Simulation summary

| compound | space group | system | functional | remark | result |
|---|---|---|---|---|---|
| fluorinated α-Al2O3(0001), with 15.3 bridging F per nm² | - | band of the symmetric Al-F stretch of F bonded to two Al (mixed with the skeletal bend at Al bonded to three F and three O; one mode per cell), computational cell 1.4 nm² in area | PBEsol | - | average bond length for the stretching mode 1.788 Å |
| clean Mo(110) + 10.7 F/nm² | - | recoil ejection of F from the surface, one trajectory with 5.576 eV imparted along the outward normal to the topmost atom, F, held to the surface by 2 F-Mo bonds, 0.84 nm² surface cell at 0 K | r2SCAN molecular dynamics | - | potential energy gained by the system at time 7.44 fs 1.22 eV; potential energy gained by the system at time 16.38 fs 2.81 eV; potential energy gained by the system at time 25.77 fs 3.78 eV; potential energy gained by the system at time 40.13 fs 4.40 eV; potential energy gained by the system at time 57.38 fs 4.61 eV |
| HF attack on a SiH$_{2}$(GeH$_{3}$)-OH cluster representing SiGe with Si–O bond rupture in aqueous medium | - | explicit solvation by 3 further H2O, 1 mol dm⁻³ etchant, by an associative mechanism | ωB97M-V/SMD//B3LYP-D4 | this method missed its lab check; no saddle was found, so a constrained structure stands in for it | ΔG(separated reactants → Si-O cleavage TS3) at 25 °C 15.6 kJ mol⁻¹ |
| amorphous SiO$_{2}$ surface with 4.1 OH groups per nm² | - | band of the O-H stretch of OH bonded to Si (2 modes per cell) at the reacting site after the step O-H* + O-Ru(C5H5)* → (O)2Ru* + CpH (earlier: RuCp2 binds at O-H and loses Cp as CpH), computational cell 1.5 nm² in area | rev-vdW-DF2 | one small patch, and a learned potential made the glass; the product may have lower forms | average bond length for the stretching mode 0.971 Å |
| amorphous In-Ga oxide (In:Ga = 1:5) | - | O atom (neighbours Ga at 1.82 Å (which has 4 O), Ga at 1.86 Å (4 O), In at 2.23 Å (6 O)), defect-free, quenched sample 3, 1 eV broadening, energy scale calibrated to ZnO's measured peak | r2SCAN with half a core hole | such values missed their lab check; a learned potential made the glass | oxygen K-edge XAS onset (0.25 Mb cross-section threshold) 532.75 eV; O K-edge XAS centroid (528–548 eV) 538.97 eV; energy position of peak 1 of 4 in the O K-edge X-ray absorption near-edge structure 534.8 eV; energy of the 2nd of 4 peaks in the O K-edge XANES 537.7 eV; O K-edge XAS peak energy E$_{peak}$ (3rd of 4) 540.8 eV; energy of the 4th of 4 peaks in the oxygen K-edge X-ray absorption spectrum 546.1 eV |
| amorphous-phase Ga$_{2}$O$_{3}$ | - | Ga atom (neighbours O at 1.79, 1.86, 1.90 and 1.91 Å; nearest metal Ga at 3.10 Å; 6.5 Å from the defect) at an O vacancy holding one H (charge 0; as H on metal; the missing O was bonded to 3 Ga; nearest metals Ga at 1.5 Å, Ga at 2.0 Å, Ga at 3.0 Å, Ga at 3.2 Å and Ga at 3.3 Å) | r2SCAN | a learned potential made the glass; this form is never the stable one in HSE06 | s contribution to the local spin moment in the PAW sphere 0.010 electrons; atomic p spin population (PAW sphere) 0.010 electrons; on-site d spin population (PAW sphere) 0.001 electrons |
| protonolysis reaction WH(O)F$_{3}$(g) + H$_{2}$(g) → WH$_{2}$(O)F$_{2}$(g) + HF(g) | - | - | transition-state theory with Eckart tunneling on r2SCAN-D4//ωB97X-D3(BJ) (ωB97X-V for some structures) | the same calculation in ωB97M-V missed its lab check on rates | log₁₀[k$_{∞}$(100 °C)/(cm³ molec⁻¹ s⁻¹)] -32.8; log₁₀[k$_{∞}$(200 °C)/(cm³ molec⁻¹ s⁻¹)] -28.5; log₁₀[k$_{∞}$(300 °C)/(cm³ molec⁻¹ s⁻¹)] -25.6; log₁₀[k$_{∞}$(400 °C)/(cm³ molec⁻¹ s⁻¹)] -23.6 |
| wurtzite ZnO | P63mc | In on Zn's site next to N on O's site, charge +1, spin 1/2, about C1 symmetry, nucleus: O with 4 Zn at 1.97 to 1.99 Å, 3.14 Å from the atom with the most spin | HSE06 | - | ¹⁷O A-tensor eigenvalue of smallest magnitude -2.24 MHz; principal component of A(¹⁷O) with the second-largest magnitude -2.29 MHz; ¹⁷O A-tensor eigenvalue of largest magnitude -20.1 MHz; core-polarization contribution to the ¹⁷O isotropic hyperfine coupling constant 4.95 MHz |
| Si(111), with one H on each top Si atom | - | surface Si atom (bonded to 3 Si, and to S of the adsorbate; 0.6 Å below the adsorbate-free surface's top heavy atom) beside adsorbed atomic S, coverage 0.87 per nm² | r2SCAN ΔSCF on r2SCAN+rVV10 geometries | its lab check passed, but had no case like this; at best metastable, as a reacted form is lower; a bond of the surface opens | Si 2p3/2 BE (vs. E$_{vac}$ of the adsorbate-free surface, one-point calibration to experiment) 104.46 eV; ΔE$_{B}$(Si 2p3/2) relative to the substrate line 0.47 eV; initial-state Si 2p3/2 chemical shift referenced to the substrate signal 0.37 eV; final-state contribution to the Si 2p3/2 core-level shift relative to the substrate peak 0.10 eV |
| intermediate minimum on the reaction profile for Ge–Si scission by the F⁻ anion in the water-solvated SiGe model cluster GeH$_{2}$(SiH$_{3}$)-SiH$_{3}$ | - | 4 further explicit waters, etchant at 1 mol/L, direct path with no adduct; at this point: with the bond broken and a new group on the center | ωB97M-V/SMD//B3LYP-D4 | - | IAO partial charge of the central Ge 0.66 e; leaving Si atom charge (IAO) -0.29 e |
| Ge | - | point defect C$_\text{i}$ | HSE06 | an unsure finite-size correction; a lower state may be missing; a charge may not be stable; unreliable, as a larger cell changes the relaxation energy greatly; this method missed its lab check on levels | reorganisation energy λ for electron capture by a centre of charge +1 0.19 eV |
| gaseous LaCl2(NHtBu) | - | name: (tert-butylamido)dichlorolanthanum | binary-encounter-Bethe (BEB) theory on G0W0 levels//ωB97X-D3(BJ) | not checked against measurements | ionization rate constant K$_{iz}$ for Maxwellian electrons at T$_{e}$ = 2 eV 7.8e-16 m³/s; ionization rate constant K$_{iz}$ for Maxwellian electrons at T$_{e}$ = 3 eV 6.3e-15 m³/s; ionization rate constant K$_{iz}$ for Maxwellian electrons at T$_{e}$ = 5 eV 4e-14 m³/s; ionization rate constant K$_{iz}$ for Maxwellian electrons at T$_{e}$ = 10 eV 2e-13 m³/s |
| bare (100)-oriented ZrN surface | - | ordered monolayer of the thiol C6H6S (R-SH → RS* + ½ H2, R = phenyl), surface density 4.77 molecules per nm², 2 in each cell | rev-vdW-DF2 | this kind of calculation missed its lab check; such changes were mostly too negative | coating-induced work function change 0.88 eV |
| As on a Si site at the Si-terminated NiSi$_{2}$(111)/O-terminated α-quartz SiO$_{2}$(0001) coincidence interface | - | substitutional solute on the Si sublattice at 2.2 Å from the interfacial plane, 0.88 nm² per solute, 7:4 supercell matching, rotation 19.1°, in-plane strain in SiO$_{2}$ of 2.4% and 2.4% | r2SCAN | not checked against measurements; an idealized interface, with no sites tried inside the SiO2; the partner has distorted | energy of the segregated solute minus that of the solute on a substitutional site in bulk NiSi$_{2}$ -0.78 eV |
| Al/Ru-terminated RuAl(110) with an adlayer of O atoms | - | slab area 1.01 × 10⁻¹⁴ cm² per cell | rev-vdW-DF2 | not checked against measurements; the surface itself rearranges; at best metastable in rev-vdW-DF2; may be far too high, as forms that rebuild the surface were set aside | ΔE$_{f}$ per adsorbate at 15.8 nm^-2 vs. O$_{2}$(g), mean -2.93 eV |
| the reaction Rh(C2H4)2(Cp)* + H* → Rh(C2H4)2* + CpH* on Rh(111) precovered with 12.7 H per nm² | - | 1.57 nm² cell | RPBE//rev-vdW-DF2 | the barrier may be too high, as the path starts above the reactants' lowest state; only an estimate, as no saddle converged; the clean surface's cell may differ in width; the clean surface's value is doubtful | coverage-induced shift of the transition-state energy from its clean-surface value, both relative to the gas phase 1.79 eV |